Calculated properties

Crystal; Symmetry; Method; Density of states within about 0.4 eV of the Fermi energy [states/eV per atom]
monoclinic ordered Hf0.5Zr0.5TaO4; Pm; SCAN; 0.402